Calculated properties

DFT (r2SCAN) gives FrAg3S2 (P-3m1) a total (electronic + ionic) dielectric constant of 6.4.
DFT (PBEsol) gives ordered AlAs0.75Sb0.25 (P-4m2, tetragonal) (remark: doubtful) a total (electronic + ionic) dielectric constant of 12.2.
r2SCAN+D3(BJ)-ATM gives LiNbO3-type zinc metatitanate (R3c, rhombohedral) (uniaxial ε_[0001] = -4.5%, ε⊥ = 0) a total (electronic + ionic) dielectric constant of 34.6. In the lab, unstrained ZnTiO3 (R-3) shows a static permittivity of 21 (ceramic, microwave frequency).
DFT (PBEsol) gives ordered AlP0.8Sb0.2 (I-4m2, tetragonal) (remark: doubtful) a total (electronic + ionic) dielectric constant of 11.3.
DFT (PBEsol) predicts that MgBe3Se4 (P-43m, cubic) has a total (electronic + ionic) dielectric constant of 8.2.
DFT (PBEsol) gives Li2BaGeSe2S2 (Fmm2, orthorhombic) a total (electronic + ionic) dielectric constant of 9.8.
DFT (r2SCAN) gives KScSe2 (R3m) a total (electronic + ionic) dielectric constant of 13.6.
DFT (r2SCAN) gives CsYHgF6 (P312, trigonal) (uniaxial ε_[0001] = +2%, ε⊥ = 0) a total (electronic + ionic) dielectric constant of 6.9.